First-principles data

hydrogen-covered silicon (001)-2×1 surface containing nonrebonded SB steps, reaction PH3(g) + H* → PH2* + H2(g) (exchange with a surface group; the two bonds swap partners) at a surface Si atom at a step's edge, periodic surface cell, 4.73 nm² by rev-vdW-DF2//r2SCAN+rVV10 (remark: not checked against measurements) => activation energy from the adsorbed state 2.15 eV, transition-state energy relative to the separated reactants 1.93 eV, reverse reaction barrier relative to the adsorbed product state 2.08 eV, overall energy barrier including desorption (largest rise from any state to a later one) 2.15 eV
OH-terminated amorphous SiO2 (4.1 OH nm⁻²), reaction O-H* + SiMe2(NMe2)2 → O-SiMe2(NMe2)* + HNMe2 (SiMe2(NMe2)2 = bis(dimethylamino)dimethylsilane), simulation cell cross-section 1.45 nm² by rev-vdW-DF2//r2SCAN+rVV10 (remark: r2SCAN+rVV10 missed its lab check on barriers; one patch of a glass that a learned potential made; the slab has a lower form) => activation barrier from the adsorbed state 0.55 eV, transition-state energy relative to the separated reactants -0.68 eV
H-covered Si(001)-2×1, reaction SnH4(g) + H* → SnH3* + H2(g) (exchange with a surface group; the two bonds swap partners) at a surface Ge atom next to Ge, periodic surface cell, 2.36 nm² by RPBE//r2SCAN+rVV10 (remark: not checked against measurements) => activation energy from the adsorbed state 1.66 eV, transition-state energy relative to the separated reactants 1.87 eV, reverse reaction barrier relative to the adsorbed product state 2.13 eV, overall energy barrier including desorption (largest rise from any state to a later one) 1.87 eV
(0001)-oriented beta-Si3N4 with surface concentrations of 6.0 NH2/nm2 and 6.0 NH/nm2, reaction N-SiH3* + NH2 → N-SiH2* + NH3 (hydrogen abstraction by a radical; following N-H* + SiH3(NiPr2) → N-SiH3* + HNiPr2; the grafted Si is bonded to one NH of the surface), slab area 1.50 nm² per cell by rev-vdW-DF2//r2SCAN+rVV10 (remark: not checked against measurements) => activation energy from the adsorbed state -0.06 eV, transition-state energy relative to the separated reactants -0.25 eV, reverse barrier height measured from the adsorbed product state 0.96 eV, overall energy barrier including desorption (largest rise from any state to a subsequent one) 0.19 eV
bare TiN(100) surface, reaction [C2H3O2]* + Mo(C6H6)2 → [C2H3O2]Mo(C6H6)* + C6H6 at a full inhibitor layer of acetic acid (bound by AcOH → C2H3O2* + ½ H2; 5.6 per nm²), simulation cell cross-section 1.78 nm² by optB88-vdW//r2SCAN+rVV10 (remark: not checked against measurements; from a constrained structure, not a true saddle) => activation barrier from the adsorbed state 3.67 eV